Calculated properties

Task: estimate the transition-state theory on optB88-vdW//r2SCAN+rVV10 result for the reaction Ru(dmbd)(CO)3 → Ru(dmbd)(CO)2* + CO (Ru(dmbd)(CO)3 = tricarbonyl(2,3-dimethylbutadiene)ruthenium) on amorphous Al2O3 with 7.2 OH per nm² (1.11 nm² cell, gas at 10 Pa) (remark: r2SCAN+rVV10 missed its lab check on sticking probabilities; one patch of a glass that a learned potential made; the slab has a lower form).
Answer: log10(r_net / s⁻¹) per site at 150 °C, competing reactions neglected -7.0, log10(r_net / s⁻¹) per site at 250 °C, competing reactions neglected -6.0, log10(r_net / s⁻¹) per site at 350 °C, competing reactions neglected -5.2 and log10(r_net / s⁻¹) per site at 450 °C, competing reactions neglected -4.7

Q: What does transition-state theory on rev-vdW-DF2//r2SCAN+rVV10 give for the reaction [C4H9S]* + MoOCl4 → Cl* + [C4H9S]MoOCl3* at a full inhibitor layer of butanethiol (bound by BuSH → C4H9S* + ½ H2; 5.9 per nm²) on bare Mo(110) (1.54 nm² cell, gas at 10 Pa) (remark: not checked against measurements; each molecule is taken to wait as the bound ion; from a constrained structure, not a true saddle; the adsorbed precursor is ionized, so this holds only at about one per cell; the top may be a constrained point on the way into the layer; with estimated vibrations)?
A: The log10(r_net / s⁻¹) per site at 250 °C, competing reactions neglected is -9.4, the log10(r_net / s⁻¹) per site at 400 °C, competing reactions neglected is -5.9 and the log10(r_net / s⁻¹) per site at 550 °C, competing reactions neglected is -5.0.

Q: What does transition-state theory on optB88-vdW//r2SCAN+rVV10 give for the reaction [CHO2]* + HfCl4 → Cl* + [CHO2]HfCl3* at a full inhibitor layer of HCOOH (bound by HCOOH → CHO2* + ½ H2; 7.6 per nm²) on bare Ru(0001) slab (1.57 nm² supercell, gas pressure 10 Pa) (remark: not checked against measurements; from a constrained structure, not a true saddle; the product can fall back, so it assumes a further step that takes 1 s; the top may be a constrained point on the way into the layer; with estimated vibrations)?
A: The log10(r_net / s⁻¹) per site at 150 °C, competing reactions neglected is -0.2, the log10(r_net / s⁻¹) per site at 250 °C, competing reactions neglected is -2.6 and the log10(r_net / s⁻¹) per site at 350 °C, competing reactions neglected is -4.3.

Q: What does transition-state theory on rev-vdW-DF2//r2SCAN+rVV10 give for the reaction O-H* + Ge2H6 → O-GeH2(GeH3)* + H2 on a-SiO2 (4.1 OH/nm²) (1.45 nm² supercell, gas pressure 10 Pa) (remark: this method missed its lab check on sticking probabilities; one patch of a glass that a learned potential made; the slab has a lower form)?
A: The log10(r_net / s⁻¹) per site at 150 °C, competing reactions neglected is -13.5, the log10(r_net / s⁻¹) per site at 250 °C, competing reactions neglected is -11.0, the log10(r_net / s⁻¹) per site at 350 °C, competing reactions neglected is -9.2 and the log10(r_net / s⁻¹) per site at 450 °C, competing reactions neglected is -7.9.

Task: estimate the transition-state theory on optB88-vdW//r2SCAN+rVV10 result for the reaction [C4H10N]* + Ru(EtCp)2 → EtCp* + [C4H10N]Ru(EtCp) (Ru(EtCp)2 = bis(ethylcyclopentadienyl)ruthenium) at a full inhibitor layer of butylamine (bound by BuNH2 → C4H10N* + ½ H2; 6.1 per nm²), less one molecule per cell, on bare Cu(111) slab (1.48 nm² supercell, gas pressure 10 Pa) (remark: not checked against measurements; a higher saddle may lie on the way; an inhibitor lifts off the surface, over an unknown barrier; from a constrained structure, not a true saddle; includes a rearrangement of the surface; the reference layer relaxed to a lower form; the top may be a constrained point on the way into the layer; with estimated vibrations).
Answer: log10(r_net / s⁻¹) per site at 150 °C, competing reactions neglected -28.6, log10(r_net / s⁻¹) per site at 250 °C, competing reactions neglected -22.4 and log10(r_net / s⁻¹) per site at 350 °C, competing reactions neglected -18.2

Task: estimate the transition-state theory on HSE06-D3(BJ)//r2SCAN+rVV10 result for the reaction Mo(CO)6 → MoC6O6(NH2)* (in which the surface's Si-N bond parts, with what it took from the surface in brackets) at a full inhibitor layer of benzotriazole (bound by benzotriazole + NH2* → C6H4N3* + NH3; 3.4 per nm²), less one molecule per cell, on amorphous Si3N4 with surface densities of 4.3 NH2 and 4.3 NH per nm² (1.16 nm² supercell, gas pressure 10 Pa) (remark: not checked against measurements; from a constrained structure, not a true saddle; its edge-sharing tetrahedra may be unusually reactive; one patch of a glass that a learned potential made; the final products' energy is unknown; the slab has a lower form; with estimated vibrations).
Answer: log10(r_net / s⁻¹) per site at 150 °C, competing reactions neglected -37.0, log10(r_net / s⁻¹) per site at 250 °C, competing reactions neglected -30.0 and log10(r_net / s⁻¹) per site at 350 °C, competing reactions neglected -25.2

Q: What does transition-state theory on rev-vdW-DF2//r2SCAN+rVV10 give for the reaction HBpin → B(pin)* + H* (HBpin = pinacolborane) on bare TiN(100) (1.16 nm² cell, gas at 10 Pa) (remark: this method missed its lab check on sticking probabilities; the product can fall back, so it assumes a further step that takes 1 s; with estimated vibrations)?
A: The log10(r_net / s⁻¹) per site at 150 °C, competing reactions neglected is -8.5, the log10(r_net / s⁻¹) per site at 250 °C, competing reactions neglected is -7.5, the log10(r_net / s⁻¹) per site at 350 °C, competing reactions neglected is -8.3 and the log10(r_net / s⁻¹) per site at 450 °C, competing reactions neglected is -8.9.

Q: What does transition-state theory on optB88-vdW//r2SCAN+rVV10 give for the reaction Hf(NMe2)4 → HfC8H24N4(H)* (in which the surface's O-H bond parts, with what it took from the surface in brackets; Hf(NMe2)4 = tetrakis(dimethylamido)hafnium) at a full inhibitor layer of butylphosphonic acid (bound by BuPO3H2 + OH* → PC4H10O3* + H2O; 3.3 per nm²), less one molecule per cell, on a-HfO2 (6.7 OH/nm²) (1.19 nm² supercell, gas pressure 10 Pa) (remark: not checked against measurements; from a constrained structure, not a true saddle; one patch of a glass that a learned potential made; the product can fall back, so it assumes a further step that takes 1 s; with estimated vibrations)?
A: The log10(r_net / s⁻¹) per site at 150 °C, competing reactions neglected is -0.1, the log10(r_net / s⁻¹) per site at 250 °C, competing reactions neglected is -3.8 and the log10(r_net / s⁻¹) per site at 350 °C, competing reactions neglected is -6.5.

Q: What does transition-state theory on rev-vdW-DF2//r2SCAN+rVV10 give for the reaction [C5H13O2Si]* + Hf(NMe2)4 → NMe2* + [C5H13O2Si]Hf(NMe2)3* (Hf(NMe2)4 = tetrakis(dimethylamido)hafnium) at a full inhibitor layer of trimethoxy(propyl)silane (bound by Si(nPr)(OMe)3 + H* → SiC5H13O2* + CH4O; 2.3 per nm²) on hydroxylated monoclinic ZrO2 (-111) surface with a bridging OH density of 4.5 nm⁻² (1.33 nm² supercell, gas pressure 10 Pa) (remark: not checked against measurements; from a constrained structure, not a true saddle; the final products' energy is unknown; with estimated vibrations)?
A: The log10(r_net / s⁻¹) per site at 150 °C, competing reactions neglected is -52.5, the log10(r_net / s⁻¹) per site at 250 °C, competing reactions neglected is -44.0 and the log10(r_net / s⁻¹) per site at 350 °C, competing reactions neglected is -38.2.

Task: estimate the transition-state theory on ωB97M-V//r2SCAN+rVV10 result for the reaction PCl3 → PCl2* + Cl* (opening one of the surface's Si-Ge bonds) on Si0.5Ge0.5(100)-(2×1):H (1 H per dimer atom) (1.22 nm² supercell, gas pressure 10 Pa) (remark: r2SCAN+rVV10 missed its lab check on sticking probabilities; a lower path may exist; one random arrangement of the alloy; with estimated vibrations).
Answer: log10(r_net / s⁻¹) per site at 150 °C, competing reactions neglected -15.6, log10(r_net / s⁻¹) per site at 250 °C, competing reactions neglected -12.6, log10(r_net / s⁻¹) per site at 350 °C, competing reactions neglected -10.6 and log10(r_net / s⁻¹) per site at 450 °C, competing reactions neglected -9.1

Task: estimate the transition-state theory on r2SCAN+rVV10 result for the reaction [C4H7O]* + Mo(NtBu)2(NMe2)2 → NMe2* + [C4H7O]Mo(NtBu)2(NMe2)* (Mo(NtBu)2(NMe2)2 = bis(tert-butylimido)bis(dimethylamido)molybdenum) at a full inhibitor layer of butanal (bound by butanal → C4H7O* + ½ H2; 4.0 per nm²), less one molecule per cell, on bare W(110) (1.48 nm² cell, gas at 10 Pa) (remark: not checked against measurements; an unconfirmed saddle; its electronic state is in doubt; the product can fall back, so it assumes a further step that takes 1 s; with estimated vibrations).
Answer: log10(r_net / s⁻¹) per site at 150 °C, competing reactions neglected -16.6, log10(r_net / s⁻¹) per site at 250 °C, competing reactions neglected -15.1 and log10(r_net / s⁻¹) per site at 350 °C, competing reactions neglected -15.6

Task: estimate the transition-state theory on ωB97M-V//r2SCAN+rVV10 result for the reaction SiMe3(NMe2) → SiMe3* + NMe2* (SiMe3(NMe2) = (dimethylamino)trimethylsilane) on a-TiO2 (4.1 OH/nm²) (1.46 nm² supercell, gas pressure 10 Pa) (remark: r2SCAN+rVV10 missed its lab check on sticking probabilities; one patch of a glass that a learned potential made; the product can fall back, so it assumes a further step that takes 1 s; with estimated vibrations).
Answer: log10(r_net / s⁻¹) per site at 150 °C, competing reactions neglected -1.5, log10(r_net / s⁻¹) per site at 250 °C, competing reactions neglected -3.9, log10(r_net / s⁻¹) per site at 350 °C, competing reactions neglected -5.7 and log10(r_net / s⁻¹) per site at 450 °C, competing reactions neglected -6.9